rhombohedral InZn2N (R-3m) was studied in HSE03, where its electronic density of states near the Fermi level (within about 0.2 eV) equals 0.237 states/eV per atom and its avg. Fermi velocity vF equals 5.891 10⁵ m/s.
monoclinic Zn6S5Se (C2/m) was studied in PET-MAD-S 1.6 (machine-learned potential) (remark: without LO-TO splitting), where its highest-frequency Γ mode without LO–TO splitting equals 303 cm^-1.
orthorhombic Al5Nb3 (Fmm2) was studied in DFT (PBEsol), where its Debye characteristic temperature from elastic data equals 419.9 K.
Within PET-OMat-S (machine-learned potential), Hf4TaNbC6 (C2/m) is found to have a formation enthalpy of -0.90 eV atom⁻¹.